Calculated properties

Task: estimate the LDA result for B2 RuAl (space group Pm-3m) (at 2 GPa).
Answer: DOS near E_F (about ±0.2 eV) 0.758 states/eV per atom and mean carrier speed at the Fermi energy 5.776 10⁵ m/s

Task: estimate the WC result for Ti₃TaSi₄ (space group Pmmm).
Answer: DOS near E_F (about ±0.2 eV) 0.571 states/eV per atom

Task: estimate the rev-vdW-DF2 result for Ge₂BiSbSe₅ (space group R3m).
Answer: DOS near E_F (about ±0.2 eV) 0.101 states/eV per atom

Task: estimate the PBE+rVV10L result for MoVS₂Se₂ (space group P6̄m2) ((0001) biaxial strain, ε = -0.75%).
Answer: DOS near E_F (about ±0.2 eV) 0.445 states/eV per atom, spin polarisation in the vicinity of the Fermi level -38.78 % and highest spin magnetic moment among all atomic sites 0.636 Bohr magnetons

Task: estimate the LDA result for La₂RuAlO₆ (space group I4/m) ((001) biaxial strain, ε = +0.5%).
Answer: DOS near E_F (about ±0.2 eV) 0.466 states/eV per atom, spin polarisation in the vicinity of the Fermi level -67.64 % and highest spin magnetic moment among all atomic sites 0.682 Bohr magnetons

Q: What does r2SCAN give for PtCu₄ (space group Immm)?
A: The DOS near E_F (about ±0.2 eV) is 0.339 states/eV per atom.

Task: estimate the PBE result for a 2D sheet of VSn₃S₈.
Answer: DOS near E_F (about ±0.2 eV) 0.330 states/eV per atom, spin polarisation in the vicinity of the Fermi level 96.99 % and highest spin magnetic moment among all atomic sites 0.909 Bohr magnetons

Q: What does optB88-vdW give for AgCu₂Ga (space group F4̄3m)?
A: The DOS near E_F (about ±0.2 eV) is 0.275 states/eV per atom and the mean carrier speed at the Fermi energy is 11.81 10⁵ m/s.

Q: What does PBEsol give for barium silicide (space group P6/mmm) (external pressure of 2 GPa)?
A: The DOS near E_F (about ±0.2 eV) is 0.549 states/eV per atom.

Task: estimate the PBEsol result for TiNbGe₄ (space group F222) ((001) biaxial strain, ε = -3%).
Answer: DOS near E_F (about ±0.2 eV) 0.328 states/eV per atom, energy relative to the unstrained structure 25.71 meV per atom and average in-plane stress (tensile positive) -8.922 GPa

Q: What does PBEsol+D3(BJ) give for Sb₄Se₂STe₃ (space group Cm) (ε_biax = +4.5% in the (010) plane, all other strains zero) (remark: doubtful: the average over energy may be far from the value at the Fermi level itself, and can even change the other way)?
A: The DOS near E_F (about ±0.2 eV) is 0.202 states/eV per atom.

Q: What does PBEsol give for RuCo₃Si₄ (space group R3) ((0001) biaxial strain, ε = +2%)?
A: The DOS near E_F (about ±0.2 eV) is 0.643 states/eV per atom, the spin polarisation in the vicinity of the Fermi level is -39.61 %, the highest spin magnetic moment among all atomic sites is 0.237 Bohr magnetons, the energy relative to the unstrained structure is 10.90 meV per atom and the average in-plane stress (tensile positive) is 7.347 GPa.